C (space group Fd-3m), Cu on C's site, charge +1, spin 1, about C3v symmetry, nucleus: C with 4 C at 1.52 to 1.55 Å and 1 Cu at 2.48 Å, 2.48 Å from the atom with the most spin, mean of 3 alike | PBEsol on HSE06 geometries | ¹³C isotropic hyperfine parameter a_iso: -4.63 MHz | ¹³C anisotropic hyperfine parameter b (A∥ = a + 2b): 0.83 MHz | Voronoi spin population of the atom: 0.005 electrons
gas-phase reaction GaEt3(PMe3) → GaEt3 + PMe3 | PBE0-D3(BJ) | Ga-P bond length to the leaving ligand in the reactant: 2.501 angstrom | total bond order to the leaving ligand (Wiberg-Mayer analysis): 0.59 | inverse compliance constant of the breaking bond: 60 N/m | q_Bader(LG), reactant (LG = leaving group): 0.18 e | bond snapping energy (electronic, unrelaxed fragments): 120 kJ mol⁻¹
Zr on Se's site in free-standing monolayer 1T-ZrSe2 | rev-vdW-DF2 (remark: a further charge may be stable) | charge state with the lowest formation energy at midgap E_F: 1 e
gas-phase DEA reaction ZnCl(O2CH) + e⁻ → Zn(O2CH) + Cl⁻ | B2GP-PLYP-D3(BJ)//ωB97X-D3(BJ) (remark: not checked against measurements) | thermochemical threshold E_th(0 K): 0.82 eV
the reaction Ti(CH3)CpCl2* → TiCpCl2* + CH3* on Al-terminated Al3Ti(110) | r2SCAN+rVV10//rev-vdW-DF2 (remark: this method puts whole depositions too far uphill; may include the slab's own magnetism) | energy change of the surface reaction, each species adsorbed on its own: -0.82 eV
diamond cubic Si (space group Fd-3m), Ga on Si's site next to Sn on Si's site, charge 0, spin 1/2, about C3v symmetry, nucleus: Si with 4 Si at 2.35 to 2.36 Å, 5.94 Å from the atom with the most spin, mean of 3 alike | hybrid DFT (HSE06) (remark: probably depends on the cell's size) | Voronoi spin population of the atom: 0.012 electrons | p contribution to the site's PAW-sphere spin magnetisation: 0.005 electrons | d-projected spin magnetization within the atom's PAW sphere: 0.001 electrons
the gas-phase ion-pair formation e⁻ + (SiMeCl2)2 → CH3SiCl2SiCl2⁻ + CH3⁺ + e⁻, parent molecule: 1,1,2,2-tetrachloro-1,2-dimethyldisilane | ωB97M-V//ωB97X-D3(BJ) (remark: not checked against measurements) | thermochemical threshold E_th(0 K): 10.65 eV
4H-carborundum (space group P63mc), oxygen-on-carbon substitution paired with an oxygen-on-carbon substitution, 4H polytype, charge 0, C1 symmetry, local vibrational mode: the 2nd highest of 2, in a phonon gap | DFT (r2SCAN) | fraction of the mode's kinetic energy on a nearby C atom (larger contribution of 2 such atoms): 0.15 | modal KE fraction on the defect O with the larger d_min(O–Si): 0.14 | mode kinetic energy fraction on the defect O with the shorter nearest-neighbor O–Si distance: 0.14 | squared amplitude of the normalized mass-weighted eigenvector on a nearby C atom (smaller value of 2 such atoms): 0.08 | squared amplitude of the normalized mass-weighted eigenvector on a Si atom 1.71 Å from the defect O: 0.05 | squared amplitude of the normalized mass-weighted eigenvector on a Si atom 1.67 Å from the defect O: 0.05
a-InGaZnO4 (cooling rate 3 K/ps), Zn atom (bonded to 4 O at 1.98 to 2.00 Å), quenched sample no. 7, free of defects | LAK on r2SCAN geometries (remark: such values missed their lab check; a learned potential made the glass) | QCC C_Q for Zn-67: -13.7 MHz
wurtzite GaN with 6.25% B on the cation sublattice, unstressed, one Ga45B3N48 SQS, uniform polarity inversion across the flat-layer hexagonal state | DFT (r2SCAN) (remark: the same calculation in r2SCAN+rVV10 missed its lab check; real films switch at far lower fields) | intrinsic switching field from the maximum slope of the energy path, forward: 38.2 MV/cm | homogeneous-switching coercive field from the path's steepest slope, backward: 38.2 MV/cm
tantalum disilicide (TaSi2) (space group P6222), Ti dissolved, chemical-potential range limited by precipitation of the pure elements or by vacancies forming spontaneously, without other compounds as competing phases | RPBE on r2SCAN geometries (remark: not checked against measurements) | activation energy for interstitial diffusion at equilibrium under Ta-rich conditions, referenced to the most stable site: 5.32 eV | activation energy for interstitial diffusion at equilibrium under Si-rich conditions, referenced to the most stable site: 6.66 eV
planar-constrained hexagonal h-AlN with 8.33% of the cations replaced by Zn and 8.33% by Si, in-plane lattice fixed to that of wurtzite (0001) at +2% biaxial strain, one Al40Zn4Si4N48 special quasirandom structure | r2SCAN+rVV10 | average volume per cation: 18.83 Å³ | unit-cell c/a ratio: 1.375 | average biaxial film stress σ_f (compressive negative): -19.3 GPa
electron-impact ion-pair formation from gas-phase SO(OH) yielding SO⁺ and OH⁻ | r2SCAN-D4//ωB97X-D3(BJ) (remark: not checked against measurements) | thermochemical threshold E_th(0 K): 11.78 eV
bare Cu(111), Si atom (bonded to 3 H and Cl, and to 2 Cu of the surface) of intact adsorbed SiH3Cl, coverage 1.14 per nm² | PBEsol ΔSCF on r2SCAN+rVV10 geometries (remark: its lab check passed, but had no case like this; at best metastable, as a reacted form is lower) | Fermi-referenced Si 2p3/2 XPS binding energy calibrated to a single measured peak: 100.77 eV
O⁻ + Bi channel in DEA to gaseous BiO | ωB97M-V//ωB97X-D3(BJ) (remark: not checked against measurements) | thermochemical threshold E_th(0 K): 2.05 eV
BPSG with an atomic ratio B:P:Si = 3:2:14 (modeled as Si28B6P4O75), one CO molecule, at the bottleneck of one simulation cell, centered 1.85 Å from the nearest atom of the unperturbed glass, shortest guest–host contact C···O 2.43 Å | rev-vdW-DF2 on r2SCAN+rVV10 geometries (remark: not checked against measurements; the glass is a bond-switching model; what the saddle joins is unconfirmed; the top is approximate, as no saddle converged) | activation energy for permeation, from the gas phase to the top of the easiest path through the glass: 1.36 eV | diffusion barrier (highest point on the lowest-barrier path through the glass, relative to the lowest-energy site): 1.67 eV
Cu + Hf system (two neutral atoms in free space), state: lowest found, energy reference: free atoms | scalar-relativistic LDA (remark: not checked against measurements; lacks spin-orbit coupling, which matters here) | interatomic potential at 1.6 Å: 5.526 eV | interatomic potential at 1.8 Å: 0.512 eV | interatomic potential at 2 Å: -1.709 eV | interatomic potential at 2.2 Å: -2.555 eV
GaP (space group F-43m), antiphase boundary on (110), after sliding sideways from the ideal structure, under 3% tensile strain along the plane's normal, counting the work against that constant stress | DFT (r2SCAN) (remark: not checked against measurements) | planar fault energy: 570 mJ/m²
α-quartz SiO2 (space group P3221), B on Si's site, in its lowest form at each charge | DFT (r2SCAN) (remark: not checked against measurements) | (1-/0) thermodynamic transition level above the valence band edge: 1.08 eV | pressure derivative of the (0/-1) level position above the valence-band maximum: -51 meV/GPa | ∂(E_CBM − ε(0/-1))/∂P: 144 meV/GPa
NH3 on the Si-terminated C49-TiSi2(021) surface (a < c < b) | r2SCAN+rVV10//rev-vdW-DF2 (remark: the same calculation in rev-vdW-DF2 missed its lab check on binding energies) | Gibbs adsorption energy within the harmonic approximation at 200 °C and 10 Pa: 0.39 eV | Gibbs adsorption energy within the harmonic approximation at 300 °C and 10 Pa: 0.62 eV | Gibbs adsorption energy within the harmonic approximation at 400 °C and 10 Pa: 0.85 eV
Pca2₁ Hf0.5Zr0.5O2, epitaxially strained to the (001) plane of the polar phase at +1% biaxial strain, in its own lowest-energy orientation, single Hf16Zr16O64 SQS | DFT (r2SCAN) (remark: not checked against measurements) | energy difference from the polar Pca2_1 film, E − E_film(Pca2_1): -4.7 meV per formula unit
amorphous In-Zn oxide (In:Zn = 1:1), In atom (bonded to 5 O; 3.76 Å from the defect) at an O vacancy holding two H (charge 0; as two H on metals; the missing O was bonded to 4 In; nearest metals In at 2.1 Å, In at 2.1 Å, In at 2.3 Å, In at 2.5 Å and In at 3.5 Å) | HSE06 on r2SCAN geometries (remark: such values missed their lab check, which had only other elements; a learned potential made the glass; includes a lasting rearrangement of the glass) | C_Q(¹¹⁵In): -417 MHz
gas-phase dissociative ionization e⁻ + C3H8 → nPr + H⁺ + 2 e⁻, parent molecule: propane | r2SCAN-D4//ωB97X-D3(BJ) | thermochemical threshold E_th(0 K): 17.67 eV
the reaction Ir(acac)* → Ir(CH3C(O)CC(CH3)O)* + H* on Ir(211), acac: acetylacetonate | harmonic transition-state theory on RPBE//rev-vdW-DF2 | log10 of the forward rate constant in s⁻¹ at 200 °C: 8.6 | log10 of the forward rate constant in s⁻¹ at 300 °C: 9.5 | log10 of the forward rate constant in s⁻¹ at 400 °C: 10.1 | log10 k_b (s⁻¹ per site, unit coverages) at 300 °C: 8.0
Al2O3/Si(001) stack, Al atom (bonded to 5 O at 1.78 to 1.97 Å; 1.9 Å into the amorphous Al2O3 from the interface) in a stack | hybrid DFT (HSE06) (remark: one small model of the interface) | ground-state intrinsic atomic orbital (IAO) charge on the aluminum atom: 1.35 e
bare Mo(110), reaction Mo(PhEt)2 → Mo(PhEt)* + PhEt* (Mo(PhEt)2 = bis(ethylbenzene)molybdenum) at a full inhibitor layer of butanal (bound by butanal → C4H7O* + ½ H2; 5.9 per nm²), less one molecule per cell,, 1.54 nm² cell, gas at 10 Pa | transition-state theory on rev-vdW-DF2//r2SCAN+rVV10 (remark: not checked against measurements; a structure isn't fully relaxed; from a constrained structure, not a true saddle; the final products' energy is unknown; the inhibitors move aside, over an unknown barrier; with estimated vibrations) | log10 of the net rate per site in s⁻¹ at 150 °C, ignoring competing reactions: -91.0 | log10 of the net rate per site in s⁻¹ at 250 °C, ignoring competing reactions: -73.8 | log10 of the net rate per site in s⁻¹ at 350 °C, ignoring competing reactions: -62.1
wet-etch step in which aqueous NH3 breaks the Si-H bond of Si(OSiH3)3-H (cluster model for native oxide on silicon), 3 additional explicit H₂O, etchant at 1 mol L⁻¹, associative reaction path | B3LYP-D4/C-PCM (remark: this method missed its lab check) | ΔG at 25 °C from the lower to the upper of the two points defining the ωB97M-V barrier: 152.5 kJ mol⁻¹
cerium-doped HfO2, antipolar orthorhombic phase (Pbca), dopant concentration 6.25% of cation sites, fully relaxed, single Hf30Ce2O64 SQS | DFT (r2SCAN) (remark: not checked against measurements) | ΔE relative to the polar Pca2_1 phase: -11.1 meV per formula unit
reactant complex of the gas-phase reaction HfCp2Cl2 + SiH3OH → Hf(OSiH3)CpCl2 + CpH, singlet; second reactant: a molecular model of a lone silanol, in its smallest model; surface modeled: silica | r2SCAN-D4//ωB97X-D3(BJ) (remark: not checked against measurements) | enthalpy at 298 K with respect to the infinitely separated reactants: -27.4 kJ mol⁻¹
W(110) with 0.9 O per nm² on its terrace, etch step *W + *O → WO(g) (the W is an adatom, and takes O from the terrace), 1.13 nm² cell | transition-state theory on RPBE//r2SCAN+rVV10 (remark: not checked against measurements; a higher saddle may lie on the way; the products lie above the transition state) | log10 of the first-order rate constant k (s⁻¹) for crossing the barrier at 25 °C: -9.9 | log10 of the first-order rate constant k (s⁻¹) for crossing the barrier at 250 °C: -0.2 | log10 of the first-order rate constant k (s⁻¹) for crossing the barrier at 600 °C: 4.9
wurtzite zinc(II) oxide | HSE06 (as a correction to r2SCAN forces) | lattice parameter along the a axis: 3.255 angstrom | lattice constant c: 5.244 angstrom; vs lab value: a = 3.249, c = 5.204 Å (wurtzite)
atomically smooth, adsorbate-free RhSi(010) with the MnP structure, p(1×1) cell | DFT (r2SCAN) | percentage change in the first interlayer spacing on relaxation: -11.3 %